Simulation summary

r2SCAN+rVV10 predicts that Cs2PrSmS4 (P2/m) has a hole mass (along a) of 0.75 m_e, a hole mass (along b) of 0.75 m_e and a hole mass (normal to the ab plane) of 3.9 m_e.
r2SCAN+rVV10 gives C<sub>28</sub>H<sub>16</sub>N<sub>10</sub>NiS<sub>4</sub> (I-4) an energy above hull of 268 meV/atom, a cohesive energy of 5.30 eV/atom and a density of 1.68 g/cm³.
r2SCAN gives FeHf<sub>6</sub>Sn<sub>2</sub> (P-62m) (remark: metallic, and in good metals electrons carry most of the heat) a bulk over shear modulus of 2.01, a longitudinal sound speed of 4.11 km/s, a transverse sound speed of 2.25 km/s, a mean sound speed of 2.50 km/s, a Debye temperature of 272 K and a minimum lattice thermal conductivity of 0.64 W/(m K).
r2SCAN+rVV10 gives C<sub>12</sub>H<sub>28</sub>B<sub>10</sub>Si<sub>2</sub> (C2/m) an electron mass (at 3° from the normal to the bc plane) of 3.4 m_e, an electron mass (at 3° from c) of 4.4 m_e and an electron mass (along b) of 5.0 m_e.
r2SCAN gives V2MoFe (P4/mmm) a quadrupole coupling size (Mo) of 3.08 MHz, a highest NQR line (Mo) of 0.925 MHz, a field gradient Vzz (Fe) of 2.24 ×10²¹ V/m² and a field gradient's asymmetry (Fe) of 0.00.
r2SCAN+U gives Ag<sub>3</sub>Cl<sub>2</sub>F<sub>6</sub>U (C2/m) a nearest neighbours (U–F) of 2.08 Å and a nearest neighbours (Ag–Cl) of 2.46 Å.
r2SCAN+SOC gives lutetium pyrogermanate (P-1) a valence spin splitting of 0.00 meV, a valence spin splitting coefficient α of 0.00 eV Å, a conduction spin splitting of 0.00 meV and a conduction spin splitting coefficient α of 0.00 eV Å.
r2SCAN predicts that ScNiB2 (Pnma) has a plasma frequency of 3.45 eV, a rms Fermi velocity of 3.71 ×10⁵ m/s, a resistivity times mean free path of 16.3 ×10⁻¹⁶ Ω m², a lowest plasma frequency of 3.19 eV, a highest plasma frequency of 3.90 eV and a resistivity times mean free path along best axis of 11.3 ×10⁻¹⁶ Ω m².
r2SCAN predicts that ScZrF6 (Fm-3m) has a states at the Fermi level of 0.40 per eV per atom.
r2SCAN+rVV10 shifted to the HSE06 gap gives Bi<sub>2</sub>S<sub>4</sub>Sr<sub>3</sub>Te<sub>2</sub> (R-3m) a refractive index at long wavelengths of 3.00, an electronic permittivity of 8.99, a refractive index at 589 nm of 3.68, a birefringence at long wavelengths of 0.154, a birefringence at 589 nm of 0.477 and an onset of direct absorption at 1 per μm of 1.91 eV.
r2SCAN gives La<sub>6</sub>O<sub>5</sub>S<sub>8</sub>Ti<sub>2</sub> (P2<sub>1</sub>/m) a distance to the next valence band of 0.06 eV.
r2SCAN+U gives CaCdF<sub>8</sub>U (I-4m2) a calculated band gap of 1.86 eV.